Simulation summary

LDA predicts that BiSb3Se4Te2 (Cm) has an enthalpy of formation of -0.2 eV atom⁻¹. LDA gives GaInHf4O2 (P-6m2) a volume per atom of 15 Å³/atom. As measured, Cu2HgGeS4 (high-temperature orthorhombic, Pmn21) has a band gap of 1.6 eV. optPBE-vdW gives stannite Cu2HgGeS4 (I-42m) a theoretical electronic band gap of 0.0 eV. HSE06 gives ZnCaSrAs2 (Cmc2_1) a theoretical minimum direct energy gap of 1.438 eV. PBEsol gives PdAg5 (R32) a DOS within ~0.2 eV of E_F of 0.287 states/eV per atom. MGGAC predicts that Cu2PtMn (I4/mmm) (+4.5% uniaxial strain along [110]) has a DOS within ~0.2 eV of E_F of 0.340 states/eV per atom, a mean magnitude of the group velocity on the Fermi surface of 7.272 10⁵ m/s, a spin polarisation of the electronic states near the Fermi level of -28.95 % and a maximum spin magnetic moment on a single atom of 4.105 μB. PBEsol predicts that SrRuTeO6 (P312) (at 5 GPa) has a maximum spin magnetic moment on a single atom of 1.219 μB. PBEsol predicts that PdIrSi (F-43m) has a C44 of 59.49 GPa, a Drude plasma energy ħω_p averaged over directions of 7.079 eV, a directionally averaged resistivity–mean free path product of 9.264 10⁻¹⁶ Ω m², a Poisson's ratio (Voigt–Reuss–Hill average) of 0.338, a longitudinal sound velocity v_l (polycrystalline) of 5.288 km/s and a speed of sound (shear waves, polycrystal) of 2.615 km/s. r2SCAN gives MoRuIrO6 (P3m1) (+1% biaxial strain in the (0001) plane, other dimensions held) a nearest-neighbor distance averaged over all atoms of 2.081 angstrom, a distance from oxygen to the closest atom in its first coordination shell of 2.039 angstrom and a first-shell O bond distance (max.) of 2.485 angstrom. LDA gives AuSr6N (C2/m) (remark: without LO-TO splitting) a highest optical phonon frequency at Γ of 296 cm^-1. TM predicts that Au2HfSc2 (P-3m1) has a volume per atom of 22 Å³/atom. LDA gives AgMgRbTe2 (I-4m2) a volume per atom of 29 Å³/atom. PBEsol predicts that RuScK2O6 (Fm-3m) has a Poisson's ratio (Voigt–Reuss–Hill average) of 0.252, a longitudinal sound velocity v_l (polycrystalline) of 7.748 km/s, a speed of sound (shear waves, polycrystal) of 4.459 km/s and a Debye temperature from elastic constants of 635.5 K. mBEEF predicts that InGaAl2N4 (I-42m) (+1.2% biaxial strain in the (001) plane) has a theoretical minimum direct energy gap of 2.369 eV. r2SCAN gives CdAg2SiSSe3 (Cm) (+2% biaxial strain in the (001) plane) a strain-induced change in total energy of 3.135 meV per atom and an average of the two in-plane principal stresses (tension taken as positive) of 1.000 GPa. PET-MAD-S 1.6 (machine-learned potential) gives MgZrZn (P4/nmm) (+1.2% biaxial strain in the (001) plane) (remark: doubtful: it relaxed to a cell whose proportions differ from the given one's by over 8%) a lowest ω_opt(Γ) (< 0 if imaginary) of 85.29 cm^-1. DD-PBE0 gives SrNaAs (F-43m) a theoretical electronic band gap of 2.1 eV. PET-OMAD-S (machine-learned potential) gives Al2GaP2As (P3m1) (+2% uniaxial strain along [11-20]) a κ_l,avg (300 K) of 34.60 W m⁻¹ K⁻¹, a lattice thermal conductivity perpendicular to the c axis at 300 K of 38.69 W m⁻¹ K⁻¹, a c-axis phonon thermal conductivity κ_ph at T = 300 K of 26.44 W m⁻¹ K⁻¹ and a lattice thermal conductivity (κ_xx + κ_yy + κ_zz)/3 at 300 K with one isotope per element of 35.04 W m⁻¹ K⁻¹. HSE06 gives PbSnGe3Si3 (Pm) (remark: doubtful: the gap is so narrow that the bands may be inverted) a hole effective mass (harmonic mean over directions) of 0.059 m0. r2SCAN gives Ge2Si (P3m1) (-0.75% biaxial strain in the (0001) plane) a theoretical minimum direct energy gap of 1.137 eV. PET-OMat-S (machine-learned potential) gives D019 Fe3Sn (P63/mmc) (+1% uniaxial strain along [1-100], other dimensions held) a lowest ω_opt(Γ) (< 0 if imaginary) of 107.2 cm^-1. r2SCAN+SOC predicts that Pd3V (Pm-3m) (+2.25% uniaxial strain along [111], other dimensions held) (remark: not the ground state) has a magnetization M of 0.3 μ_B/atom. PET-OMat-S (machine-learned potential) predicts that ordered Nb0.125Ta0.875 (P4/mmm) has a Voigt–Reuss–Hill shear modulus of 31.01 GPa, an isotropic Young's modulus in the Voigt–Reuss–Hill (VRH) scheme of 88.11 GPa, a C11 of 226.7 GPa, a C12 of 163.9 GPa, a C13 of 163.8 GPa and a C33 of 226.9 GPa. MACE-MPA-0 (machine-learned potential) gives B4NPAs2 (Pm) a lowest ω_opt(Γ) (< 0 if imaginary) of 144.2 cm^-1. r2SCAN predicts that Li3Pt (Pmmm) has a mass per unit volume of 6.176 g/cc, a nearest-neighbor distance averaged over all atoms of 2.468 angstrom, an a-axis length of 2.758 angstrom, a unit-cell parameter b of 3.966 angstrom, a c-axis lattice parameter of 5.307 angstrom and an avg. NN distance at the Li site (12 neighbors) of 2.762 angstrom. r2SCANh gives MgCa2N2 (C2/m) (+0.5% biaxial strain in the (001) plane) a theoretical minimum direct energy gap of 1.245 eV. LDA gives TlHg2LiSe2S2 (C2) (remark: doubtful: the gap is so narrow that the bands may be crossed or inverted) a theoretical electronic band gap of 0.1 eV. optB86b-vdW gives In2BC2 (I4/mmm) a volume per atom of 14 Å³/atom. r2SCAN predicts that LaZn2Si2 (P4/mmm) has a DOS within ~0.2 eV of E_F of 0.289 states/eV per atom, a Drude plasma energy ħω_p averaged over directions of 5.138 eV, a Drude plasma frequency for light polarized in the basal plane of 5.180 eV, a ħω_p,c of 5.054 eV, a directionally averaged resistivity–mean free path product of 15.93 10⁻¹⁶ Ω m² and a resistivity–mean free path product in the basal plane of 15.62 10⁻¹⁶ Ω m². rVV10 gives ZnC2N2S2 (C2/m) a Voigt–Reuss–Hill shear modulus of 10.72 GPa, an isotropic Young's modulus in the Voigt–Reuss–Hill (VRH) scheme of 28.05 GPa and a Poisson's ratio (Voigt–Reuss–Hill average) of 0.309. PBEsol gives RuTaAs (F-43m) an enthalpy of formation of -0.4 eV atom⁻¹. optB86b-vdW gives HgAgLiSiSe3Te (P1) a volume per atom of 26 Å³/atom.